Computed values

Q: What does optB88-vdW//rev-vdW-DF2 give for the fragmentation of surface-bound Mo(NH3)(CO)2 into surface-bound Mo(NH3)(CO) and CO on the (001) face of beta-Mo2N terminated by molybdenum and nitrogen (remark: this method puts whole depositions too far uphill; the surface itself rearranges)?
A: The energy of reaction with all species adsorbed separately is 0.78 eV.

Q: What does DFT-PBEsol give for the band of the N-C stretch of CH3 bonded to N (mixed with the N-C stretch of CH2 bonded to C and N; skeletal bend at Hf bonded to three N and O; the higher in wavenumber of 2 such; 2 modes per cell) at the reacting site after the step O-H* + Hf(NEtMe)4 → O-Hf(NEtMe)3* + HNEtMe on Si(100)-(2×1), with one OH and one H on each dimer, and every OH on the same side of the row (1.2 nm² cell) (remark: the product may have lower forms)?
A: The intensity-weighted band centre (harmonic) is 1157 cm⁻¹.

Task: estimate the ωB97M-V/SMD//B3LYP-D4 with no outer waters result for aqueous [SiO2(OH)2]²⁻ (tetrahedral, singlet).
Answer: intrinsic atomic orbital partial charge on silicon 1.77 e, average IAO charge per hydroxide ligand -0.59 e, average IAO charge per oxo ligand -1.3 e and IAO partial charge of the most positively charged hydrogen atom 0.391 e

Q: What does PBEsol on rescaled r²SCAN geometries give for a suspended (0001)-oriented film, 0.72 nm in thickness, of NTa [No. 187] (5 atomic layers, both faces Ta-terminated, with 6.7 O atoms/nm² adsorbed in an ordered layer on the top face, 300 K, current along [1-100]) (remark: not checked against measurements; a slightly lower magnetic state may exist; for the clean film: functionals differ widely on its moments)?
A: The ballistic conductance relative to the clean film along the same crystal direction is 0.899.

Q: What does PBEsol on HSE06 geometries give for hafnium-site silicon (Si_Hf) in HfO4Zr [No. 7] (polar orthorhombic phase, Hf and Zr in alternate (001) planes, charge -1, spin 1/2, about C1 symmetry, nucleus: Si with 3 O at 1.67 to 1.70 Å, part of the defect and with the most spin)?
A: The site spin magnetisation (Voronoi-cell integration) is 0.549 electrons.

Task: estimate the harmonic transition-state theory on RPBE//rev-vdW-DF2 result for the reaction NiCl* → Ni* + Cl* on the Ni/Si-terminated NiSi(111) surface (remark: the saddle has no imaginary mode on a rigid slab; the surface itself rearranges; the barrier may be too low, as DFT didn't follow the whole path).
Answer: log10 of the rate constant of the forward reaction in s⁻¹ at 200 °C 6.5, log10 of the rate constant of the forward reaction in s⁻¹ at 300 °C 7.5, log10 of the rate constant of the forward reaction in s⁻¹ at 400 °C 8.3 and log10 of the reverse reaction rate per site in s⁻¹ at unit coverages and 300 °C 5.6

Task: estimate the r²SCAN+rVV10 result for a free-standing (011) film of 8 cation layers cut from polar orthorhombic (Pca21) ZrO2 (polar axis c, with 1 × (O replaced by N on the positive face and O replaced by F on the negative face) per 38 Å² cell) (remark: not checked against measurements).
Answer: effective coordination number (ECoN) of cation layer 1 from the positive polar face 5.5, effective coordination number (ECoN) of cation layer 2 from the positive polar face 6.3, effective coordination number (ECoN) of cation layer 3 from the positive polar face 6.5, effective coordination number (ECoN) of cation layer 4 from the positive polar face 6.6, effective coordination number (ECoN) of cation layer 5 from the positive polar face 6.7 and effective coordination number (ECoN) of cation layer 6 from the positive polar face 6.6

Q: What does optB88-vdW//r²SCAN+rVV10 give for the reaction Mo(NMe2)4 → C8H23MoN4* + H* (by C-H scission; Mo(NMe2)4 = tetrakis(dimethylamido)molybdenum) at a full inhibitor layer of aniline (bound by aniline → C6H6N* + ½ H2; 2.6 per nm²) on Mo (110), bare (1.54 nm² cell) (remark: not checked against measurements; other bonds change too; the inhibitors move aside, over an unknown barrier)?
A: The reaction energy to the adsorbed products, relative to the separated reactants is 0.09 eV.

Q: What does PBE0-D3(BJ) on r²SCAN+rVV10 geometries give for the reaction Hf-O + HF → Hf-F + H-O of one molecule with one Hf-O bond in HfO2 in non-crystalline form (at one 2.01 Å bond picked as typical, with the attacked Hf bonded to 5 O, and the leaving O to 3 Hf at angles of 104° and 137° to the bond) (remark: a learned potential made the glass)?
A: The calculated band gap E_g at Γ of the pristine host (no molecule present) is 6.44 eV.

Task: estimate the r²SCAN+rVV10 result for the reaction Si-O + H2O → Si-OH + H-O of one molecule with one Si-O bond in BPSG (Si28B6P4O75 model, Si:B:P = 14:3:2) (at one 1.65 Å bond picked for a low product, with the attacked Si bonded to 4 O, and the leaving O to 1 P and 1 Si at an angle of 137° to the bond, at the transition state) (remark: the glass is a bond-switching model).
Answer: QTAIM charge of the attacked Si center 3.27 e, QTAIM charge of the leaving O atom -1.52 e, atoms-in-molecules (AIM) net charge of the molecule's oxygen -1.42 e and partial charge (Bader) on the transferred H 0.68 e

Q: What does r²SCAN+rVV10 give for a Cl atom (in Cl2Ti; bonded to Ti; accepting an H bond from O; one of 2 alike) of the adsorbed product of the step O-H* + O-TiCl3* → (O)2TiCl2* + HCl (earlier: TiCl4 binds at O-H and loses Cl as HCl) on surface-hydroxylated anatase TiO2(001) (4.7 OH_t/nm²) (coverage 0.78 per nm²) (remark: the real surface's full reconstruction is left out; the product may have lower forms)?
A: The interatomic distance between bonded Cl and Ti atoms is 2.22 Å, the r(H···A) as hydrogen-bond acceptor from O–H is 2.50 Å and the height h above the top non-H atom of the adsorbate-free slab is 2.4 Å.

Q: What does HISS give for a Si dangling bond (backed by two Ge and one Si) with As in place of the Si near the interface of HfO2/SiO2 on Si0.75Ge0.25(001) strained to Si (0.6 Å into the Si0.75Ge0.25 from interface 4, the lower (001) face of Si0.75Ge0.25 against SiO2) (remark: one site in one model; shallow levels aren't counted)?
A: The equilibrium defect charge state across the full band gap of Si0.75Ge0.25 is 0.00 e.

Q: What does optB88-vdW//rev-vdW-DF2 give for the decomposition of surface-bound CH3CNHCH to surface-bound CH3CNCH and hydrogen adatom on Ir(111) (remark: the same calculation in rev-vdW-DF2 missed its lab check)?
A: The forward barrier E_a,fwd, referenced to the adsorbed reactant is 2.03 eV.

Q: What does PBEsol ΔSCF on r²SCAN+rVV10 geometries give for a surface Al atom (bonded to 5 O, and to O of the adsorbate; 2.0 Å below the adsorbate-free surface's top heavy atom) beside intact adsorbed MeCHO on am-Al2O3 with a surface OH concentration of 7.2 per nm² (coverage 0.90 per nm²) (remark: one small patch, and a learned potential made the glass; the surface is metastable, as it has a lower form; at best metastable, as a reacted form is lower)?
A: The Al 2p3/2 core-level shift with respect to the substrate line is 0.64 eV.

Q: What does RPBE ΔSCF on r²SCAN+rVV10 geometries give for an O atom (bonded to H and C) of gaseous propionic acid (EtCOOH) (isolated molecule)?
A: The O 1s core ionization energy (vacuum-level reference, calibrated using one measured peak) is 539.88 eV and the XPS chemical shift of O 1s vs. O bonded to 2 H in H2O(g) is -0.02 eV.

Q: What does harmonic transition-state theory on optB88-vdW//rev-vdW-DF2 give for the reaction CN* → C* + N* on Al/Co-terminated CoAl(110) (remark: the same calculation in rev-vdW-DF2 missed its lab check on barriers)?
A: The log10 of the rate constant of the forward reaction in s⁻¹ at 200 °C is -7.8, the log10 of the rate constant of the forward reaction in s⁻¹ at 300 °C is -4.3, the log10 of the rate constant of the forward reaction in s⁻¹ at 400 °C is -1.8 and the log10 of the reverse reaction rate per site in s⁻¹ at unit coverages and 300 °C is -2.8.

Task: estimate the LAK on r²SCAN geometries result for an O atom (bonded to 1 In, 1 Ga and 1 Zn; 2.77 Å from the defect) at an O vacancy holding one H (charge +1; as H on metal; the missing O was bonded to 2 In, 1 Ga and 1 Zn; nearest metals Zn at 1.9 Å, In at 2.2 Å, Ga at 2.4 Å, In at 2.6 Å and Zn at 3.1 Å) in amorphous phase of In-Ga-Zn-O with 2:1:2 cation stoichiometry (remark: such values missed their lab check; a learned potential made the glass).
Answer: ¹⁷O quadrupolar coupling constant C_Q 4.73 MHz

Q: What does DFT-r2SCAN give for an In atom (bonded to 5 O; 3.43 Å from the defect) at interstitial H (charge +1; as a hydroxyl; nearest metals Zn at 2.5 Å, Ga at 2.5 Å, In at 2.6 Å, In at 3.4 Å and In at 3.4 Å) in amorphous InGaZnO4 (remark: not checked against measurements; a learned potential made the glass; without the cell's charged background, about 0.2 eV higher per unit of positive charge; with the core hole its sign may differ)?
A: The initial-state In 1s binding energy relative to the average for indium in the defect-free film is -0.18 eV and the initial-state In 1s core-level shift (CLS) from the same atom's binding energy in the pristine structure is 0.09 eV.

Q: What does ωB97M-V/SMD//B3LYP-D4 give for the first intermediate in the aqueous cleavage of the Si-N bond of SiF3-NHSiH3 (a cluster model of silicon nitride) by F⁻ (3 further explicit waters, etchant at 1 mol/L, associative path; at this point: adduct)?
A: The bond order (Wiberg) of the Si–N linkage to the departing fragment is 0.75, the net atomic charge of the silicon centre from intrinsic atomic orbitals is 2.00 e and the IAO charge on the leaving N is -1.19 e.

Task: estimate the r²SCAN ΔSCF on r²SCAN+rVV10 geometries result for a surface Ru atom (bonded to 6 Al and 4 Ru, and to I of the adsorbate; level with the adsorbate-free surface's top heavy atom; one of 4 alike) beside intact adsorbed TiI4 on bare RuAl(110) (coverage 1.00 per nm²) (remark: its lab check passed, but had no case like this; partly dissociated, with a bond stretched by over 18%; at best metastable, as a reacted form is lower).
Answer: Ru 3d5/2 core-level shift with respect to the substrate line 0.02 eV, Ru 3d5/2 BE shift from the substrate line (initial-state part only) 0.05 eV and Ru 3d5/2 final-state shift vs. the substrate line -0.03 eV

Q: What does r²SCAN+rVV10//rev-vdW-DF2 give for CH3CH2C on Si-terminated C54-TiSi2(111) (remark: the same calculation in rev-vdW-DF2 missed its lab check)?
A: The formation energy w.r.t. CH4(g) + H2(g) is 2.70 eV.

Q: What does harmonic transition-state theory on RPBE//rev-vdW-DF2 give for the decomposition of surface-bound CH3F to surface-bound CH3 and fluorine adatom on Rh(111) (remark: only an estimate, as no saddle converged; the reactant is unbound in this method, so this means little)?
A: The log10 of the rate constant of the forward reaction in s⁻¹ at 200 °C is -1.7, the log10 of the rate constant of the forward reaction in s⁻¹ at 300 °C is 0.5 and the log10 of the rate constant of the forward reaction in s⁻¹ at 400 °C is 2.1.

Q: What does LAK on r²SCAN geometries give for an O atom (bonded to 1 In and 3 Zn at 2.01 to 2.20 Å) in amorphous In-Ga-Zn oxide (In:Ga:Zn = 5:1:3) (defect-free, quenched sample 3) (remark: such values missed their lab check; a learned potential made the glass)?
A: The ¹⁷O quadrupolar coupling constant C_Q is 1.97 MHz.

Task: estimate the rev-vdW-DF2 result for single Pd atom on freestanding monolayer 1H-TaS2 with a V_Ta defect (remark: not checked against measurements; leaving the opening costs more).
Answer: penetration barrier through the sheet from the most stable site 2.38 eV

Q: What does DFT-HSE06 give for copper in an interstitial position (Cu_i) in AsGeSe [No. 52] (remark: a lower state may be missing; a further charge may be stable; this method missed its lab check)?
A: The most positive stable charge state is 1 e and the minimum stable charge state is -1 e.

Task: estimate the TASK on r²SCAN geometries result for Ga-doped Si (Fd-3m, 2.3×10²⁰ cm⁻³, 0.463 at.% substitutional Ga) (periodic array of neutral dopants, at the undoped r2SCAN lattice, no spin-orbit coupling) (remark: not checked against measurements).
Answer: p/N_A 1

Q: What does r²SCAN+rVV10 give for AlMe2(OiPr) adsorbed on bare rutile SnO2(110) (coverage 0.78 per nm², intact) (remark: the gap nearly closes, so it's sensitive to the cell and method; at best metastable, as a reacted form is lower in r2SCAN+rVV10)?
A: The shortest O(adsorbate)-Sn(surface) bond length is 2.10 Å, the shortest Al(adsorbate)-O(surface) bond length is 1.84 Å, the largest change in d(Al–O) from the free to the adsorbed molecule is 0.201 Å, the largest change in d(C–O) from the free to the adsorbed molecule is 0.057 Å and the largest change in d(Al–C) from the free to the adsorbed molecule is 0.019 Å.

Task: estimate the r²SCAN on HSE06 geometries result for interstitial Ge in zinc-blende SiGe [F-43m] (an ordered alloy, charge +1, spin 1/2, about Cs symmetry, nucleus: Si with 4 Ge at 2.40 to 2.41 Å, 4.62 Å from the atom with the most spin) (remark: this charge is never the stable one; the isotropic part lacks core polarization).
Answer: ²⁹Si a_iso -72.9 MHz and anisotropic ²⁹Si hyperfine constant b (A∥ = a + 2b) -3.19 MHz

Q: What does CCSD(T)//ωB97X-D3(BJ) give for the gas-phase reaction ScBr3 + HI → ScBr2I + HBr (remark: the same calculation in ωB97M-V missed its lab check on transition metals' reaction enthalpies)?
A: The ΔH_rxn at 298 K is 11.3 kJ/mol.

Task: estimate the DFT-r2SCAN result for an O atom (bonded to 1 In and 3 Zn; 3.23 Å from the defect) at interstitial H (charge -1; as a hydroxyl; nearest metals Zn at 2.3 Å, Zn at 2.6 Å, Zn at 2.6 Å, Zn at 2.6 Å and Zn at 2.7 Å) in amorphous In-Zn oxide (In:Zn = 1:2) (remark: such values missed their lab check; a learned potential made the glass; it may ionize in a larger cell; metals trap two of the electrons, and in HSE06 such forms are almost never as stable as charge +1).
Answer: ¹⁷O quadrupolar coupling constant C_Q -2.77 MHz and EFG tensor asymmetry 0.31

Q: What does DFT-r2SCAN give for the recoil ejection of F from the surface of initially clean W(110) surface with F at a coverage of 7.1 × 10¹⁴ cm⁻² (kick along the outward normal to the F atom, which has 2 F-W bonds to the surface and is outermost, 0.85 nm² cell at 0 K) (remark: this method missed its lab check on differences between elements' cohesive energies)?
A: The vertical dissociation energy for removing a neutral fluorine atom at fixed geometry is 5.27 eV.

Task: estimate the RPBE-D3//r²SCAN+rVV10 result for BuSH adsorbed on diamond(100)-(2×1), with one H on each dimer atom (coverage 0.99 per nm², intact) (remark: not checked against measurements).
Answer: adsorption energy, defined as E(adsorbate/surface) − E(surface) − E(free adsorbate) -0.46 eV